RPBE at r²SCAN's lattice predicts that the Ni-C pair (Ni_i–C_Si) in diamond cubic silicon (space group Fd-3m, no. 227) (charge 0, Cs symmetry, local vibrational mode: the 2nd highest of 3 found about its light atoms) (remark: further local modes may be missing) has an ω_harm (64-site cell, 1 k-point) of 591 cm⁻¹.